DFT results

compound, case, functional, remark, result
single-layer InSe/ZrSiSe, -, r²SCAN+rVV10, -, unrelaxed work of separation 0.283 J/m²; spacing 3.237 Å; work function of the contact 4.866 eV; change of vacuum level on adding the sheet 0.015 eV
F-43m ZrCoBi(110) on F-43m TiPtSn(110), -, r²SCAN+rVV10, -, work of separation 3.87 J/m²; shortest distance across 2.52 Å; interface dipole -0.90 eV
orthorhombic Sr₂PdO₃(001)/orthorhombic LaOS(110) junction, -, r²SCAN+rVV10, -, work of separation 0.85 J/m²; shortest distance across 2.30 Å; interface dipole -0.79 eV
rhombohedral InSe(0001)/rhombohedral Sr₂NBr(0001) junction, -, r²SCAN+rVV10, -, work of separation 0.16 J/m²; shortest distance across 3.70 Å; interface dipole 0.11 eV
cubic Y₂O₃(110)/cubic RuAl(110) junction, -, r²SCAN+rVV10, an idealized interface; this method failed its lab check, inverse interface capacitance with frozen ions -0.1 m²/F; added equivalent oxide thickness with frozen ions 0.0 Å
NiSi₀.₅Ge₀.₅(101̄)/Si₀.₅Ge₀.₅(111) interface with Mo substituted for Ni, 0.94×10¹⁴ per cm², r2SCAN meta-GGA, an idealized interface; this method failed its lab check, segregation energy (from the interior of NiSi0.5Ge0.5) -0.95 eV; shift of the electron barrier (doped less clean) 0.11 eV
Ge→B substitution at the NiGe(001)/Ge(001) junction interface, 1.03×10¹⁴ per cm², HSE06 hybrid DFT, another sort of site lies lower; the contact is strongly strained; an idealized interface; the same calculation in r2SCAN failed its lab check, "energy relative to the main interface site (in place of Ge, in the interior of Ge) 0.46 eV; energy relative to the main interface site (in place of Ge, in the third atomic layer of Ge) 0.12 eV; energy relative to the main interface site (as an interstitial, in the interface) -0.28 eV; energy relative to the main interface site (in place of Ge, in the second atomic layer of NiGe) 0.00 eV; energy relative to the main interface site (in place of Ge, in the interior of NiGe) 0.96 eV"
"crystalline TaWC₂ gate on Al₂O₃, with 4.5 O/nm² at the interface", -, r²SCAN with HSE06 band edges, a learned potential made the glass; doubtful, hole barrier 4.176 eV
"crystalline Cr₃Hf gate on HfO₂, with 2 O/nm² at the interface", -, r2SCAN meta-GGA, a learned potential made the glass, work function of the parted electrode 3.899 eV; unrelaxed work of separation 3.687 J/m²
single-layer PdSe₂/Ti₃C₂Cl₂, -, r²SCAN+rVV10, -, unrelaxed work of separation 0.231 J/m²; spacing 3.28 Å; work function of the contact 4.564 eV; change of vacuum level on adding the sheet 0.091 eV
NaSbO3/YAl0.75Ga0.25O3 on NaSbO3(001), -, a dielectric-dependent hybrid + SOC, this method failed a lab check: barrier for electrons, electron barrier from the first layer into the second 4.532 eV
Pt₂Si/CdSe(0001̄) interface, -, r2SCAN meta-GGA, -, interface energy 1.20 J/m²